Calculated properties

DFT (PBEsol) gives Nb-doped KTaO₃ perovskite (4 Nb replacing Ta per 8 f.u.) (a single unstressed quasirandom cell of Cc symmetry, pseudocubic lattice parameters a ≤ b ≤ c) (remark: the same calculation in r2SCAN+rVV10 missed its lab check; the cell is polar, so this may be a frozen ferroelectric's response; the soft mode is very sensitive to the pseudopotentials) a soft-mode frequency along a of 92 cm-1, a soft-mode frequency along b of 94 cm-1, a soft-mode frequency along c of 94 cm-1, a soft-mode share of the ionic permittivity along a of 0.22, a soft-mode share of the ionic permittivity along b of 0.16 and a soft-mode share of the ionic permittivity along c of 0.16.

DFT (LDA) predicts that a (100) superlattice of rutile TiO2 and ZrO2 (7 and 1 cation planes in turn, stress-free, space group P2/m, the ideal rutile cell's axes) (remark: the same calculation in r2SCAN+rVV10 missed its lab check; the rutile cell can't hold a distortion that may lower it; functionals disagree on whether it's polar; undoped rutile TiO2 comes out much too soft) has a soft-mode frequency along a of 126 cm-1, a soft-mode frequency along b of 126 cm-1, a soft-mode frequency along c of 48 cm-1, a soft-mode share of the ionic permittivity along a of 0.22, a soft-mode share of the ionic permittivity along b of 0.56 and a soft-mode share of the ionic permittivity along c of 0.12.

DFT (PBEsol) gives rock-salt MgO with 4 Be for Mg in 16 formula units (one quasi-random cell, (001) film clamped to the lattice of NbN, space group P1, pseudocubic axes a ≤ b) (remark: the same calculation in r2SCAN+rVV10 missed its lab check; the rock-salt cell is far from its ideal form; the film keeps a shear from its dopants' order; r2SCAN+rVV10 missed a lab check of how strain shifts anatase's soft mode) a soft-mode frequency along a of 190 cm-1, a soft-mode frequency along b of 140 cm-1, a soft-mode frequency along c of 360 cm-1, a soft-mode share of the ionic permittivity along b of 0.35 and a soft-mode share of the ionic permittivity along c of 0.06.

DFT (LDA) gives KNbO₃ crystallized in a perovskite lattice ((111) epitaxial film at a biaxial misfit strain of 0%, R3m phase, pseudocubic axes chosen so that a ≤ b ≤ c) (remark: the same calculation in r2SCAN+rVV10 missed its lab check; functionals give different space groups; the cell is polar, so this may be a frozen ferroelectric's response; r2SCAN+rVV10 missed a lab check of how strain shifts anatase's soft mode) a soft-mode frequency along a of 150 cm-1, a soft-mode frequency along b of 150 cm-1, a soft-mode frequency along c of 150 cm-1, a soft-mode share of the ionic permittivity along a of 0.82, a soft-mode share of the ionic permittivity along b of 0.14 and a soft-mode share of the ionic permittivity along c of 0.14.

r²SCAN+rVV10 gives SrO:Ba (rock salt, 2 Ba_Sr in 16 f.u.) (one quasi-random cell, stress-free, space group Fmmm, pseudocubic axes a ≤ b ≤ c) (remark: this method missed its lab check) a soft-mode frequency along a of 181 cm-1, a soft-mode frequency along b of 181 cm-1, a soft-mode frequency along c of 179 cm-1, a soft-mode share of the ionic permittivity along a of 0.16, a soft-mode share of the ionic permittivity along b of 0.16 and a soft-mode share of the ionic permittivity along c of 0.44.

r²SCAN+rVV10 predicts that a SrZrO₃-based perovskite alloy with 1 Sc on the Zr sublattice and 1 F on the O sublattice per 8 formula units (lowest-energy configuration found, zero stress, space group P1, pseudocubic axes with a ≤ b ≤ c) (remark: this method missed its lab check; the cell is polar, so this may be a frozen ferroelectric's response) has a soft-mode frequency along a of 222 cm-1, a soft-mode frequency along b of 217 cm-1, a soft-mode frequency along c of 122 cm-1, a soft-mode share of the ionic permittivity along a of 0.19, a soft-mode share of the ionic permittivity along b of 0.12 and a soft-mode share of the ionic permittivity along c of 0.18.

DFT (LDA) gives TiO₂:Pb,F (rutile, 1 Pb_Ti + 2 F_O in 16 f.u.) (most stable ordering identified (C2), optimized at zero stress, undistorted rutile axes labeled so that a ≤ b) (remark: the same calculation in r2SCAN+rVV10 missed its lab check; the rutile cell can't hold a distortion that may lower it; undoped rutile TiO2 comes out much too soft) a soft-mode frequency along a of 65 cm-1, a soft-mode frequency along b of 65 cm-1 and a soft-mode frequency along c of 73 cm-1.

DFT (LDA) gives an anatase cell of 16 TiO₂ units with 2 In and 1 W occupying Ti positions (most stable of the configurations tested, unstressed, C2 space group, axes in the ideal anatase setting with a ≤ b) (remark: the same calculation in r2SCAN+rVV10 missed its lab check; the cell is polar, so this may be a frozen ferroelectric's response) a soft-mode frequency along a of 45 cm-1, a soft-mode frequency along b of 45 cm-1, a soft-mode frequency along c of 334 cm-1, a soft-mode share of the ionic permittivity along a of 0.16, a soft-mode share of the ionic permittivity along b of 0.16 and a soft-mode share of the ionic permittivity along c of 0.24.

DFT (LDA) gives rock-salt MgO with 4 Al for Mg and 2 Mg vacancies in 16 formula units (lowest arrangement found, stress-free, space group C2/m, pseudocubic axes a ≤ b ≤ c) (remark: the same calculation in r2SCAN+rVV10 missed its lab check) a soft-mode frequency along a of 172 cm-1, a soft-mode frequency along b of 356 cm-1, a soft-mode frequency along c of 262 cm-1, a soft-mode share of the ionic permittivity along a of 0.35, a soft-mode share of the ionic permittivity along b of 0.19 and a soft-mode share of the ionic permittivity along c of 0.12.

r²SCAN+rVV10 predicts that a superlattice of alternating rutile TiO₂ and GeO₂ layers in the (101) orientation (1/3 cation-layer sequence, stress-free, sp. gr. P21/c, ideal rutile axis convention) (remark: this method missed its lab check; undoped rutile TiO2 comes out much too soft) has a soft-mode frequency along a of 77 cm-1, a soft-mode frequency along b of 79 cm-1, a soft-mode frequency along c of 77 cm-1, a soft-mode share of the ionic permittivity along a of 0.69, a soft-mode share of the ionic permittivity along b of 0.76 and a soft-mode share of the ionic permittivity along c of 0.44.

DFT (PBEsol) predicts that a superlattice of alternating rutile TiO₂ and GeO₂ layers in the (101) orientation (3/1 cation-layer sequence, stress-free, sp. gr. P21/c, ideal rutile axis convention) (remark: the same calculation in r2SCAN+rVV10 missed its lab check; undoped rutile TiO2 comes out much too soft) has a soft-mode frequency along a of 39 cm-1, a soft-mode frequency along b of 104 cm-1, a soft-mode frequency along c of 39 cm-1, a soft-mode share of the ionic permittivity along a of 0.71, a soft-mode share of the ionic permittivity along b of 0.31 and a soft-mode share of the ionic permittivity along c of 0.66.

DFT (LDA) predicts that rock-salt CaO with 4 Ba for Ca in 16 formula units (one quasi-random cell, stress-free, space group P1, pseudocubic axes a ≤ b ≤ c) (remark: the same calculation in r2SCAN+rVV10 missed its lab check) has a soft-mode frequency along a of 173 cm-1, a soft-mode frequency along b of 127 cm-1, a soft-mode frequency along c of 141 cm-1, a soft-mode share of the ionic permittivity along a of 0.19, a soft-mode share of the ionic permittivity along b of 0.10 and a soft-mode share of the ionic permittivity along c of 0.12.

DFT (LDA) predicts that anatase-phase TiO₂ with 1 In substituted for Ti and 1 Li inserted interstitially in a cell of 16 formula units (zero-stress geometry, most favorable configuration found, SG Pmm2, directions from the ideal anatase cell, a ≤ b) (remark: the same calculation in r2SCAN+rVV10 missed its lab check; functionals give different space groups; the cell is polar, so this may be a frozen ferroelectric's response) has a soft-mode frequency along a of 28 cm-1, a soft-mode frequency along b of 55 cm-1, a soft-mode frequency along c of 319 cm-1, a soft-mode share of the ionic permittivity along a of 0.76, a soft-mode share of the ionic permittivity along b of 0.31 and a soft-mode share of the ionic permittivity along c of 0.27.

DFT (PBEsol) gives perovskite CaTiO₃ with 2 K for Ca and 1 O vacancy per 8 formula units (unstressed, most stable arrangement identified, Pm space group, pseudo-cubic notation with a ≤ b ≤ c) (remark: the same calculation in r2SCAN+rVV10 missed its lab check; the perovskite cell's tilts and polarity may come from its cation order; the cell is polar, so this may be a frozen ferroelectric's response) a soft-mode frequency along a of 44 cm-1, a soft-mode frequency along b of 99 cm-1, a soft-mode frequency along c of 73 cm-1, a soft-mode share of the ionic permittivity along a of 0.89, a soft-mode share of the ionic permittivity along b of 0.40 and a soft-mode share of the ionic permittivity along c of 0.22.

DFT (LDA) gives Sn-doped SrZrO₃ perovskite (6 Sn replacing Zr per 8 f.u.) (single quasirandom supercell, fully relaxed at zero pressure, P21/m phase, pseudocubic lattice parameters a ≤ b ≤ c) (remark: the same calculation in r2SCAN+rVV10 missed its lab check) a soft-mode frequency along a of 144 cm-1, a soft-mode frequency along b of 154 cm-1, a soft-mode frequency along c of 154 cm-1, a soft-mode share of the ionic permittivity along a of 0.21, a soft-mode share of the ionic permittivity along b of 0.15 and a soft-mode share of the ionic permittivity along c of 0.12.

DFT (LDA) gives a perovskite (BaTiO₃)_8 cell with Al occupying 1 and Nb occupying 1 of the Ti positions (lowest-energy configuration found, zero stress, space group Cm, pseudocubic axes with a ≤ b ≤ c) (remark: the same calculation in r2SCAN+rVV10 missed its lab check; the cell is polar, so this may be a frozen ferroelectric's response) a soft-mode frequency along a of 124 cm-1, a soft-mode frequency along b of 122 cm-1, a soft-mode frequency along c of 122 cm-1, a soft-mode share of the ionic permittivity along a of 0.15, a soft-mode share of the ionic permittivity along b of 0.26 and a soft-mode share of the ionic permittivity along c of 0.26.

DFT (LDA) gives perovskite BaTiO₃ with 1 La and 1 K for Ba per 8 formula units (lowest-energy configuration found, zero stress, space group Cm, pseudocubic axes with a ≤ b ≤ c) (remark: the same calculation in r2SCAN+rVV10 missed its lab check; the cell is polar, so this may be a frozen ferroelectric's response) a soft-mode frequency along a of 85 cm-1, a soft-mode frequency along b of 85 cm-1, a soft-mode frequency along c of 80 cm-1, a soft-mode share of the ionic permittivity along a of 0.19, a soft-mode share of the ionic permittivity along b of 0.19 and a soft-mode share of the ionic permittivity along c of 0.25.

r²SCAN+rVV10 predicts that rutile TiO2 with 4 P for Ti and 1 Ti vacancy in 16 formula units (lowest arrangement found, stress-free, space group P1, the ideal rutile cell's axes a ≤ b) (remark: this method missed its lab check; the rutile cell can't hold a distortion that may lower it; the cell is polar, so this may be a frozen ferroelectric's response; undoped rutile TiO2 comes out much too soft) has a soft-mode frequency along a of 92 cm-1, a soft-mode frequency along b of 89 cm-1, a soft-mode frequency along c of 89 cm-1, a soft-mode share of the ionic permittivity along a of 0.09, a soft-mode share of the ionic permittivity along b of 0.10 and a soft-mode share of the ionic permittivity along c of 0.18.

DFT (PBEsol) gives a (001) superlattice of anatase TiO2 and GeO2 (2 and 1 cation planes in turn, stress-free, space group C2/c, the ideal anatase cell's axes a ≤ b) (remark: the same calculation in r2SCAN+rVV10 missed its lab check) a soft-mode frequency along a of 280 cm-1, a soft-mode frequency along b of 280 cm-1, a soft-mode frequency along c of 426 cm-1, a soft-mode share of the ionic permittivity along a of 0.13, a soft-mode share of the ionic permittivity along b of 0.13 and a soft-mode share of the ionic permittivity along c of 0.94.

r²SCAN+rVV10 gives perovskite BaZrO3 with 2 Gd for Ba and 1 Ba vacancy in 8 formula units (lowest arrangement found, stress-free, space group Pmm2, pseudocubic axes a ≤ b ≤ c) (remark: this method missed its lab check; the cell is polar, so this may be a frozen ferroelectric's response) a soft-mode frequency along a of 231 cm-1, a soft-mode frequency along b of 235 cm-1, a soft-mode frequency along c of 203 cm-1, a soft-mode share of the ionic permittivity along a of 0.20, a soft-mode share of the ionic permittivity along b of 0.27 and a soft-mode share of the ionic permittivity along c of 0.29.

r²SCAN+rVV10 gives Pb-doped SrTiO₃ perovskite (2 Pb replacing Sr per 8 f.u.) (unstressed Pm structure, one quasi-random configuration, a ≤ b ≤ c in pseudocubic notation) (remark: this method missed its lab check; the cell is polar, so this may be a frozen ferroelectric's response; omits the quantum motion that keeps real SrTiO3 non-polar) a soft-mode frequency along a of 27 cm-1, a soft-mode frequency along b of 41 cm-1, a soft-mode frequency along c of 41 cm-1, a soft-mode share of the ionic permittivity along a of 0.65, a soft-mode share of the ionic permittivity along b of 0.21 and a soft-mode share of the ionic permittivity along c of 0.30.

r²SCAN+rVV10 predicts that perovskite BaTiO₃ with 2 K for Ba and 1 O vacancy per 8 formula units (lowest-energy configuration found, zero stress, space group Cm, pseudocubic axes with a ≤ b ≤ c) (remark: this method missed its lab check; the cell is polar, so this may be a frozen ferroelectric's response) has a soft-mode frequency along a of 182 cm-1, a soft-mode frequency along b of 182 cm-1, a soft-mode frequency along c of 304 cm-1, a soft-mode share of the ionic permittivity along a of 0.16, a soft-mode share of the ionic permittivity along b of 0.16 and a soft-mode share of the ionic permittivity along c of 0.17.